{"compound": "Ca2Co2AgAuGe4", "space_group": "C222, #21", "method": "DFT (r2SCAN)", "remark": "not the ground state; doubtful", "formation enthalpy [eV/atom]": -0.33}
{"compound": "AuAl", "space_group": "P4/nmm", "method": "WC", "electronic density of states near the Fermi level (within about 0.4 eV) [states/eV per atom]": 0.277}
{"compound": "Ti6VMoC4", "space_group": "R3m, #160", "method": "HSE03+SOC", "electronic density of states near the Fermi level (within about 0.4 eV) [states/eV per atom]": 0.565}
{"compound": "ordered AgBS1.5Se0.5", "space_group": "C2, #5", "method": "hybrid DFT (HSE06)", "theoretical bandgap [eV]": 2.75}